DFT results

formula & space group & system & functional & remark & substitution energy [eV] \\
\hline
Zr$_{3}$Nb$_{2}$Ga$_{3}$ & P6$_{3}$/mcm & cadmium replacing gallium (Cd$_\text{Ga}$), 1-in-12 replacement & DFT-PBEsol & - & 1.88 \\
Pb$_{2}$ZrTiO$_{6}$ & I4mm & fluorine replacing oxygen (F$_\text{O}$) (site 2 of 3), 1-in-18 replacement & LAK & doubtful: it includes the strain energy of another functional's geometry & -0.04 \\
GeSi$_{2}$ & P1 & gallium replacing silicon (Ga$_\text{Si}$) (site 4 of 8), 1-in-16 replacement & MACE-MPA-0 (machine-learned potential) & - & 0.23 \\
SnCSi$_{6}$ & R3m & antimony replacing carbon (Sb$_\text{C}$), 1-in-4 replacement & DFT-PBE & - & -1.66 \\
Mo$_{6}$PtAl & Pm$\bar{3}$ & zinc replacing aluminum (Zn$_\text{Al}$), 1-in-4 replacement & optB86b-vdW & doubtful: it includes the strain energy of another functional's geometry & 1.02 \\
AgAl & R$\bar{3}$m & copper replacing silver (Cu$_\text{Ag}$), 1-in-16 replacement & PET-OMat-S (machine-learned potential) & - & 0.03 \\
IrAl3 & Pm-3m & Ni substituting for Ir, 1 in 8 & DFT-PBEsol & - & 1.01 \\
InAlPAs & Pmm2 & Si substituting for P, 1 in 8 & DFT-PBEsol & doubtful & 1.91 \\
ε-W$_{2}$C & - & nitrogen replacing carbon (N$_\text{C}$) (site 2 of 2), 1-in-9 replacement & DFT-PBEsol & - & -0.33 \\
Mg$_{4}$TeSe$_{3}$ & P$\bar{4}$3m & antimony replacing selenium (Sb$_\text{Se}$), 1-in-12 replacement & TPSS & doubtful: it includes the strain energy of another functional's geometry & 3.31 \\
CuSn$_{3}$O$_{4}$ & P4mm & bismuth replacing copper (Bi$_\text{Cu}$), 1-in-4 replacement & DFT (LDA) & - & -1.11 \\
IrRh$_{4}$Al$_{5}$ & P4/m & gallium replacing aluminum (Ga$_\text{Al}$) (next to 8 Rh), 1-in-15 replacement & DFT-PBE & doubtful: it includes the strain energy of another functional's geometry & 0.91 \\
InAlPSb & P3m1 & tin replacing indium (Sn$_\text{In}$), 1-in-9 replacement & DFT-PBE & - & 0.64 \\
SnSi$_{7}$ & P3m1 & phosphorus replacing silicon (P$_\text{Si}$) (site 1 of 7), 1-in-28 replacement & rSCAN & doubtful: it includes the strain energy of another functional's geometry & 0.27 \\
strontiofluorite (SrF$_{2}$) & - & silver replacing strontium (Ag$_\text{Sr}$), 1-in-8 replacement & DFT (r2SCAN) & - & 9.45 \\
cristobalite-like BPO$_{4}$ & - & arsenic replacing phosphorus (As$_\text{P}$), 1-in-5 replacement & DFT (r2SCAN) & doubtful & 4.15 \\
AlIn & R$\bar{3}$m & gallium replacing indium (Ga$_\text{In}$), 1-in-16 replacement & DFT-PBEsol & doubtful: it includes the strain energy of another functional's geometry & -0.22 \\
GeSSe & P3m1 & antimony replacing selenium (Sb$_\text{Se}$), 1-in-9 replacement & PBE+D3(BJ) & - & 0.18 \\
α-Tl & - & substitutional lead dopant (Pb$_\text{Tl}$), (0001)-oriented, in-plane biaxial strain of -1%, 1 of 36 sites doped & DFT-PBE & - & -0.01 \\
LaYAl$_{2}$O$_{6}$ & Imm2 & lead replacing aluminum (Pb$_\text{Al}$), 1-in-8 replacement & SevenNet-0 (machine-learned potential) & - & 8.29 \\
hexagonal NiTe & - & copper replacing nickel (Cu$_\text{Ni}$), (0001)-oriented, in-plane biaxial strain of +0.5%, 1 of 16 sites doped & DFT-PBEsol & - & 0.42 \\
tetragonal YC$_{2}$ & - & scandium replacing yttrium (Sc$_\text{Y}$), 1-in-8 replacement & MACE-MPA-0 (machine-learned potential) & - & 0.44 \\
RuNiSi$_{4}$ & P4/mmm & palladium replacing ruthenium (Pd$_\text{Ru}$), 1-in-4 replacement & DFT-PBEsol & - & -0.01 \\
zinc-blende GaN & F-43m & P substituting for N, 1 in 16 & SevenNet-l3i5 (machine-learned potential) & - & 2.48 \\
Zr$_{2}$CN & R$\bar{3}$m & phosphorus replacing nitrogen (P$_\text{N}$), 1-in-7 replacement & DFT-PBEsol & - & 2.73 \\
CdZn$_{2}$In$_{2}$O$_{6}$ & R3m & aluminum replacing zinc (Al$_\text{Zn}$) (site 1 of 2), 1-in-8 replacement & vdW-DF-cx & doubtful: it includes the strain energy of another functional's geometry & -3.73 \\
AlB2N3 & I-4m2 & Ge substituting for Al, 1 in 5 & SCAN & doubtful: it includes the strain energy of another functional's geometry & 5.84 \\
WS2 & - & In substituting for W in a sheet, 1 in 12 & PET-OMat-S (machine-learned potential) & - & 4.16 \\
C40 CrSi$_{2}$ & - & rhenium replacing chromium (Re$_\text{Cr}$), 1-in-9 replacement & DFT-PBEsol & - & 0.79 \\
CuGaI$_{4}$ & I$\bar{4}$ & cadmium replacing copper (Cd$_\text{Cu}$), 1-in-5 replacement & DFT-PBE & doubtful: it includes the strain energy of another functional's geometry & 0.30 \\
ScBi$_{2}$GaO$_{6}$ & R3 & lead replacing bismuth (Pb$_\text{Bi}$) (site 1 of 2), 1-in-8 replacement & MACE-MPA-0+D3(BJ) (machine-learned potential) & - & 0.75 \\
Sn$_{2}$GeSi & P3m1 & phosphorus replacing silicon (P$_\text{Si}$) (next to 4 Sn), 1-in-8 replacement & SevenNet-l3i5 (machine-learned potential) & - & 0.07 \\